According to harmonic transition-state theory on r2SCAN+rVV10//rev-vdW-DF2, the reaction SiH4* → SiH3* + H* on Si-terminated MnP-type RhSi(011) (axes b < a < c) precovered with 15.2 Si per nm² (supercell area of 1.58 nm²) (remark: the same calculation in rev-vdW-DF2 missed its lab check on clean surfaces' barriers) has a log10(k_f/s⁻¹) at 200 °C of 5.0, a log10(k_f/s⁻¹) at 300 °C of 6.0, a log10(k_f/s⁻¹) at 400 °C of 6.7, a log10 of the reverse rate coefficient in s⁻¹ per surface site at 300 °C, for unit coverages of the reacting species of -2.5 and a log10 of the probability of reaction per surface impingement from the gas at 300 °C of -5.5.
According to harmonic transition-state theory on RPBE//rev-vdW-DF2, the splitting of adsorbed Rh(acac)(CO)2 into Rh(CH3C(O)CHC(CH2)O)(CO)2* and H* on Rh(211) with a preadsorbed CH3 density of 5.6 per nm² (1.78 nm² cell, acac: acetylacetonate) (remark: may be too fast, as any rise to the separated fragments isn't counted; the reactant is unbound in this method, so this means little) has a log10(k_f/s⁻¹) at 200 °C of 7.1, a log10(k_f/s⁻¹) at 300 °C of 8.0 and a log10(k_f/s⁻¹) at 400 °C of 8.6.
According to harmonic transition-state theory on r2SCAN+rVV10//rev-vdW-DF2, the reaction AlH(Cp)* → Al(Cp)* + H* on Al-terminated NiAl(100) (remark: the same calculation in rev-vdW-DF2 missed its lab check on barriers; an adsorbate's ring lies on the surface, and has nearly left its metal) has a log10(k_f/s⁻¹) at 200 °C of 6.7, a log10(k_f/s⁻¹) at 300 °C of 7.9, a log10(k_f/s⁻¹) at 400 °C of 8.8 and a log10 of the reverse rate coefficient in s⁻¹ per surface site at 300 °C, for unit coverages of the reacting species of 8.4.
At the harmonic transition-state theory on rev-vdW-DF2 level, NH3(ads) → NH2(ads) + H(ads) on Al-terminated Ni2Al3(10-11) (remark: this method missed its lab check on barriers) shows a log10(k_f/s⁻¹) at 200 °C of 5.5, a log10(k_f/s⁻¹) at 300 °C of 6.7, a log10(k_f/s⁻¹) at 400 °C of 7.5, a log10 of the reverse rate coefficient in s⁻¹ per surface site at 300 °C, for unit coverages of the reacting species of -1.7 and a log10 of the probability of reaction per surface impingement from the gas at 300 °C of -0.1.
At the harmonic transition-state theory on optB88-vdW//rev-vdW-DF2 level, the reaction RuF5* → RuF4* + F* on Ru(0001) precovered with 7.9 CO per nm² (1.02 nm² cell) (remark: the same calculation in rev-vdW-DF2 missed its lab check on clean surfaces' barriers; may be too fast, as any rise to the separated fragments isn't counted) shows a log10(k_f/s⁻¹) at 200 °C of 11.9, a log10(k_f/s⁻¹) at 300 °C of 12.2, a log10(k_f/s⁻¹) at 400 °C of 12.4 and a log₁₀ of the reaction probability per gas-surface collision at 300 °C, without blocking by the layer of 0.0.
According to harmonic transition-state theory on optB88-vdW//rev-vdW-DF2, the reaction Co(tmeda)Cl2* → CoCl2* + tmeda* on Si-terminated CoSi2(111) precovered with 8.1 Cl per nm² (1.49 nm² cell, tmeda: tetramethylethylenediamine) (remark: the same calculation in rev-vdW-DF2 missed its lab check on clean surfaces' barriers; the surface itself rearranges; only an estimate, as no saddle converged; may be too fast, as any rise to the separated fragments isn't counted) has a log10(k_f/s⁻¹) at 200 °C of -8.1, a log10(k_f/s⁻¹) at 300 °C of -4.0, a log10(k_f/s⁻¹) at 400 °C of -1.1 and a log₁₀ of the reaction probability per gas-surface collision at 300 °C, without blocking by the layer of -12.9.
At the harmonic transition-state theory on optB88-vdW//rev-vdW-DF2 level, the reaction SiH3N(CH3)2* → SiH2N(CH3)2* + H* on Ni/Si-terminated NiSi(111) precovered with 0.6 iPr-dad per nm² (1.54 nm² cell, iPr-dad: 1,4-diisopropyl-1,4-diazabutadiene) (remark: the same calculation in rev-vdW-DF2 missed its lab check on clean surfaces' barriers; an adsorbed state may be short-lived; may be too fast, as any rise to the separated fragments isn't counted) shows a log10(k_f/s⁻¹) at 200 °C of 12.4, a log10(k_f/s⁻¹) at 300 °C of 12.5 and a log10(k_f/s⁻¹) at 400 °C of 12.6.
At the harmonic transition-state theory on optB88-vdW//rev-vdW-DF2 level, the reaction Mo((CH3)3CN)2(N(CH3)2)2* → Mo((CH3)3CN)(N(CH3)2)2* + (CH3)3CN* on Mo(110) precovered with 24.0 B per nm² (1.75 nm² cell) (remark: the same calculation in rev-vdW-DF2 missed its lab check on clean surfaces' barriers; the saddle has no imaginary mode on a rigid slab; the surface itself rearranges; the search may have missed a lower arrangement of the layer; DFT didn't follow the whole path; may be too fast, as any rise to the separated fragments isn't counted) shows a log10(k_f/s⁻¹) at 200 °C of 0.6, a log10(k_f/s⁻¹) at 300 °C of 2.9, a log10(k_f/s⁻¹) at 400 °C of 4.5 and a log10 of the probability of reaction per surface impingement from the gas at 300 °C of 0.0.
According to harmonic transition-state theory on optB88-vdW//rev-vdW-DF2, the reaction MoI4* + SiCl3* → MoI3* + SiCl3I* on Si-terminated Mo5Si3(110) (remark: the same calculation in rev-vdW-DF2 missed its lab check on barriers; only an estimate, as no saddle converged) has a log10 of the forward rate coefficient in s⁻¹ per surface site at 200 °C, for unit coverages of the reactants of -12.4, a log10 of the forward rate coefficient in s⁻¹ per surface site at 300 °C, for unit coverages of the reactants of -7.7, a log10 of the forward rate coefficient in s⁻¹ per surface site at 400 °C, for unit coverages of the reactants of -4.4 and a log10 of the reverse rate coefficient in s⁻¹ per surface site at 300 °C, for unit coverages of the reacting species of -11.0.
At the harmonic transition-state theory on r2SCAN+rVV10//rev-vdW-DF2 level, the surface reaction SiH2Cl_ads → SiH2_ads + Cl_ads on Ti5Si3(0001), Si/Ti termination (remark: the same calculation in rev-vdW-DF2 missed its lab check on barriers; run without spin, with rev-vdW-DF2's change with spin added; the program warned about an electronic state; the barrier may be too low, as DFT didn't follow the whole path) shows a log10(k_f/s⁻¹) at 200 °C of 6.8, a log10(k_f/s⁻¹) at 300 °C of 7.8, a log10(k_f/s⁻¹) at 400 °C of 8.5 and a log10 of the reverse rate coefficient in s⁻¹ per surface site at 300 °C, for unit coverages of the reacting species of -1.4.
At the harmonic transition-state theory on rev-vdW-DF2 level, the reaction Mo((CH3)3CN)2(N(CH3)2)2* + H* → Mo((CH3)3CN)2(N(CH3)2)* + HN(CH3)2* on Si-terminated tetragonal MoSi2(112) precovered with 4.8 H per nm² (supercell area of 1.65 nm²) (remark: this method missed its lab check on clean surfaces' barriers; the surface itself rearranges; may be too fast, as any rise to the separated fragments isn't counted) shows a log10 of the forward rate coefficient in s⁻¹ per surface site at 200 °C, for unit coverages of the reactants of 3.9, a log10 of the forward rate coefficient in s⁻¹ per surface site at 300 °C, for unit coverages of the reactants of 5.7 and a log10 of the forward rate coefficient in s⁻¹ per surface site at 400 °C, for unit coverages of the reactants of 6.9.
According to harmonic transition-state theory on rev-vdW-DF2, SiH2I2* → SiHI2* + H* on NiSi2(111), Si-terminated, 1.7 PF3 nm⁻² precoverage (supercell area of 1.15 nm²) (remark: this method missed its lab check on clean surfaces' barriers; an adsorbed state may be short-lived) has a log10(k_f/s⁻¹) at 200 °C of 7.1, a log10(k_f/s⁻¹) at 300 °C of 8.0, a log10(k_f/s⁻¹) at 400 °C of 8.7 and a log10 of the reverse rate coefficient in s⁻¹ per surface site at 300 °C, for unit coverages of the reacting species of -0.8.
According to harmonic transition-state theory on optB88-vdW//rev-vdW-DF2, the transfer of HN(CH3)2 from adsorbed Ta(HN(CH3)2)(NH) onto the N-terminated ε-TaN(10-11) surface to leave adsorbed Ta(NH) (remark: the same calculation in rev-vdW-DF2 missed its lab check on barriers) has a log10(k_f/s⁻¹) at 200 °C of 5.1, a log10(k_f/s⁻¹) at 300 °C of 6.5, a log10(k_f/s⁻¹) at 400 °C of 7.5 and a log10 of the reverse rate coefficient in s⁻¹ per surface site at 300 °C, for unit coverages of the reacting species of 4.4.
According to harmonic transition-state theory on optB88-vdW//rev-vdW-DF2, the reaction HCO* → CH* + O* on Al/Ru-terminated RuAl(110) (remark: the same calculation in rev-vdW-DF2 missed its lab check on barriers) has a log10(k_f/s⁻¹) at 200 °C of 8.2, a log10(k_f/s⁻¹) at 300 °C of 9.0, a log10(k_f/s⁻¹) at 400 °C of 9.6 and a log10 of the reverse rate coefficient in s⁻¹ per surface site at 300 °C, for unit coverages of the reacting species of 0.9.
According to harmonic transition-state theory on r2SCAN+rVV10//rev-vdW-DF2, the O-transfer step from adsorbed CH2CH(CH2)O to the Pt(111) surface, CH2CH(CH2)O* → CH2CHCH2* + O* (remark: the same calculation in rev-vdW-DF2 missed its lab check on barriers) has a log10(k_f/s⁻¹) at 200 °C of 2.1, a log10(k_f/s⁻¹) at 300 °C of 4.1, a log10(k_f/s⁻¹) at 400 °C of 5.5 and a log10 of the reverse rate coefficient in s⁻¹ per surface site at 300 °C, for unit coverages of the reacting species of 0.0.
At the harmonic transition-state theory on rev-vdW-DF2 level, the reaction cyclo[CCH2CH2CHCHCH2CH2CH]* → cyclo[CCCH2CH2CHCHCH2CH2]* + H* on Ir(100) (remark: this method missed its lab check on barriers) shows a log10(k_f/s⁻¹) at 200 °C of 12.7, a log10(k_f/s⁻¹) at 300 °C of 12.8, a log10(k_f/s⁻¹) at 400 °C of 12.8 and a log10 of the reverse rate coefficient in s⁻¹ per surface site at 300 °C, for unit coverages of the reacting species of 4.8.
According to harmonic transition-state theory on rev-vdW-DF2, the reaction Ti(N(CH3)2)3(Cp)* → Ti(N(CH3)2)3* + (Cp)* on Si-terminated C49-TiSi2(021) (axes a < c < b) (remark: this method missed its lab check on barriers; only an estimate, as no saddle converged) has a log10(k_f/s⁻¹) at 200 °C of 4.9, a log10(k_f/s⁻¹) at 300 °C of 6.3, a log10(k_f/s⁻¹) at 400 °C of 7.3, a log10 of the reverse rate coefficient in s⁻¹ per surface site at 300 °C, for unit coverages of the reacting species of 0.3 and a log10 of the probability of reaction per surface impingement from the gas at 300 °C of -4.4.
At the harmonic transition-state theory on rev-vdW-DF2 level, the reaction Hf(N(CH3)2)3Cp(NH)* + H* → Hf(N(CH3)2)2Cp(NH)* + HN(CH3)2* on Hf/N-terminated HfN(100) (remark: this method missed its lab check on barriers; a much lower path may exist; only an estimate, as no saddle converged) shows a log10 of the forward rate coefficient in s⁻¹ per surface site at 200 °C, for unit coverages of the reactants of -6.4, a log10 of the forward rate coefficient in s⁻¹ per surface site at 300 °C, for unit coverages of the reactants of -3.1, a log10 of the forward rate coefficient in s⁻¹ per surface site at 400 °C, for unit coverages of the reactants of -0.7 and a log10 of the reverse rate coefficient in s⁻¹ per surface site at 300 °C, for unit coverages of the reacting species of -1.3.
At the harmonic transition-state theory on rev-vdW-DF2 level, the reaction Al(C2H5)2F* → Al(C2H5)2* + F* on Al-terminated D023-ZrAl3(110) (remark: this method missed its lab check on barriers; a reactant or product has no intact minimum) shows a log10(k_f/s⁻¹) at 200 °C of 8.5, a log10(k_f/s⁻¹) at 300 °C of 9.3, a log10(k_f/s⁻¹) at 400 °C of 9.8 and a log10 of the probability of reaction per surface impingement from the gas at 300 °C of 0.0.
At the harmonic transition-state theory on r2SCAN+rVV10//rev-vdW-DF2 level, the elementary step SiH4(ads) → SiH3(ads) + H(ads) on CO-precovered (5.7 nm⁻²) δ-Ni2Si(100) with Ni termination, indexed in the b < a < c setting (supercell area of 1.05 nm²) (remark: the same calculation in rev-vdW-DF2 missed its lab check on clean surfaces' barriers; the layer rearranges into a higher form than its reference, and a lower one may exist; it may split as it lands; no saddle was found on the path) shows a log10(k_f/s⁻¹) at 200 °C of 13.0, a log10(k_f/s⁻¹) at 300 °C of 13.1 and a log10(k_f/s⁻¹) at 400 °C of 13.1.
According to harmonic transition-state theory on rev-vdW-DF2, CHCHCHCHC* → CHCCHCHC* + H* on η2-CuAl(001) (Al/Cu-terminated, axis convention b < c < a) (remark: this method missed its lab check on barriers) has a log10(k_f/s⁻¹) at 200 °C of 0.6, a log10(k_f/s⁻¹) at 300 °C of 2.8, a log10(k_f/s⁻¹) at 400 °C of 4.4 and a log10 of the reverse rate coefficient in s⁻¹ per surface site at 300 °C, for unit coverages of the reacting species of 4.8.
At the harmonic transition-state theory on optB88-vdW//rev-vdW-DF2 level, Co(CH2CHCH2)(CO)3* + O* → Co(CH2CHCH2)(CO)2* + CO2* on Co(0001) (remark: the same calculation in rev-vdW-DF2 missed its lab check on barriers; a ligand is bound by another atom than usual; the saddle is only one stage's, and another may be higher; DFT didn't follow the whole path) shows a log10 of the forward rate coefficient in s⁻¹ per surface site at 200 °C, for unit coverages of the reactants of -2.7, a log10 of the forward rate coefficient in s⁻¹ per surface site at 300 °C, for unit coverages of the reactants of 0.0 and a log10 of the forward rate coefficient in s⁻¹ per surface site at 400 °C, for unit coverages of the reactants of 1.9.